Simulation summary

silicon, pair made of C at an interstitial site and H at an interstitial site, charge 0, spin 1/2, about C1 symmetry, nucleus: Si with 1 C at 1.84 Å and 2 Si at 2.28 Å, with the most spin
functional: DD-PBE0 on HSE06 geometries
spin density integrated over the atom's Voronoi cell: 0.381 electrons